DFT results

According to DFT (LDA), InYO2 (No. 166) has a calculated E_gap of 0.00 eV.
At the optB86b-vdW level, Ga5PAs3Sb (No. 44) (remark: doubtful: it includes the strain energy of another functional's geometry) shows a ΔH_f of -0.26 eV per atom.
According to DFT-HSE06, LaTi2Ga2 (No. 139) (on the lattice of LaSc2Ga2) has a mean density of states in a window of roughly ±0.2 eV centred on E_F of 0.693 states/eV per atom, a spin polarisation of the electronic states near the Fermi level of 7.64 % and a largest on-site spin moment of 1.248 Bohr magnetons.
At the GW (G0W0 from HSE06) level, CdHg2ZnS4 (No. 8) (-0.5% uniaxial strain along [100]) shows a calculated E_gap of 1.51 eV.
According to DFT (LDA), InGa3P3Sb (No. 156) (+1.6% biaxial strain in the (11-20) plane) has a strain energy of 5.254 meV/atom and a mean in-plane stress (negative in compression) of 2.318 GPa.
At the DFT-r2SCAN level, ZnTl2SnAs4 (No. 121) (on the lattice of ZnTl2SnP4) (remark: without LO-TO splitting) shows a highest Γ-point phonon frequency of 263 cm⁻¹.
At the PET-OMat-S (machine-learned potential) level, YScV2O8 (I-4) shows a cell volume per atom of 11.5 Å³/atom.
According to PBEsol+DMFT, YNbS4 (No. 88) has a highest long-lived on-site d-electron moment in the paramagnetic (PM) phase of 0.000 Bohr magnetons and a maximum instantaneous local moment of a d shell of 1.641 Bohr magnetons.